titanium nitride (TiN) (No. 225), cleavage along a (100) plane doped with Mo at Ti sites, Mo at 2.79 atoms per nm² = 1 per 4 primitive cells of the plane, no net charge, fracture between atomic planes spaced 2.12 Å, Ti+N-terminated on both sides | r2SCAN+rVV10 on r2SCAN geometries (remark: not checked against measurements) | change in relaxed work of separation per Mo atom (bulk-to-surface segregation energy, negative if embrittling): -0.04 eV | relative change in relaxed W$_{sep}$ vs. the pure crystal: -0.5 % | relaxed W$_{sep}$ (total for the two surfaces): 3.56 J m-2